First-principles data

In₃Ga₃AsP₄Sb (space group Pm, no. 6) was studied in DFT-PBE, where its mixing enthalpy with respect to Pm In₃Ga₃As₅Sb and Pm In₃Ga₃P₅Sb equals 3.249 meV atom⁻¹.